Simulation summary

compound, space group, system, method, remark, result, experiment
ilmenite-type MgSnO3, R-3, -1% biaxial strain in the (0001) plane, DFT-PBEsol, -, lattice strain perpendicular to the (0001) planes 0.740 %, -
chalcostibite-type CuSbSe2, -, -, DFT-r2SCAN, -, calculated minimum direct band gap 0.942 eV, -
trigonal Al6NP3Sb2, P3m1, at p = 3 GPa, DFT-r2SCAN, -, volume strain ε_V -3.612 %, -
WSe3, P4/ncc, -2% biaxial strain in the (001) plane, PBE+D3(BJ), -, hole conductivity effective mass (directional harmonic mean) 0.757 mₑ; strain-induced change in total energy 9.671 meV/atom; mean in-plane stress (negative in compression) -2.783 GPa, -
Al2TaNbO8, I-4, -, MACE-MPA-0 (machine-learned potential), -, incompressibility 196 GPa, -
orthorhombic Al6CuRu5, Cmmm, [001] axis strained uniaxially by -2.4%, DFT-PBEsol, -, maximum distance from Al to its first-shell neighbors 3.128 Å; strain averaged over the two transverse directions 0.721 %, -
SC16 GaAs, -, -, DFT-PBE, doubtful, calculated density 5.437 g/cm³, "GaAs (phase not stated): density 5317 kg/m³, or 5.317 g/cm³ (4 K)"
orthorhombic PbRbI2Br, Pmmm, -, DFT-r2SCAN, -, maximum distance from Pb to its first-shell neighbors 3.258 Å, -